Computed values

HSE06 predicts that a (11-20)-oriented BeCd3S2Te2 surface [#160] (thickness t = 4.2 Å) has a calculated band gap of 3.16 eV.